Calculated properties

r2SCAN+rVV10 gives AsTeS2 [P1, no. 1] a polar well depth upper bound of 17.5 meV/atom and a non-polar reference's energy above the crystal of 17.5 meV/atom. r2SCAN+rVV10 predicts that SiTe [Cmc21, no. 36] has a polar well depth upper bound of 10.5 meV/atom and a non-polar reference's energy above the crystal of 10.5 meV/atom. r²SCAN gives Y11Ta5O28 [Pm] a polar well depth upper bound of 25.2 meV/atom and a non-polar reference's energy above the crystal of 25.2 meV/atom. r²SCAN gives BaPdI4O12 [P1, no. 1] a polar well depth upper bound of 30.7 meV/atom and a non-polar reference's energy above the crystal of 30.7 meV/atom.